Calculated properties

[ωB97M-V//ωB97X-D3(BJ)] gaseous MoCl3(NMe2)⁺, cation of: trichloro(dimethylamido)molybdenum: ground-state spin multiplicity (2S + 1) = 2
[r2SCAN on r2SCAN+rVV10 geometries] α-cristobalite SiO2(101) slab with single (Q3) silanols at a coverage of 4.9 nm⁻², S atom (in a molecule with no bond to the surface; bonded to H and C; accepting an H bond from O) of intact adsorbed HexSH, adsorbate coverage of 0.61 per nm²: atoms-in-molecules (AIM) charge on S in the ground state = -0.07 e, final-state Bader charge of S, including the core-hole charge = -0.04 e, extra electrons in the adsorbate's Bader volumes with the core hole relative to the ground state (overestimate of charge transfer) = 0.10